First-principles data

Task: estimate the r²SCAN+U result for Fe2CaO4 (#63).
Answer: calculated direct gap Eg^dir 2.34 eV
When Fe2CaO4 (orthorhombic, Pnma) is measured, the band gap is 1.9 eV.

Q: What does HSE06 give for HgTlF3 (#186)?
A: The calculated direct gap Eg^dir is 3.58 eV, the calculated density is 6.29 g/cc and the formation energy with respect to competing phases is 82 meV per atom.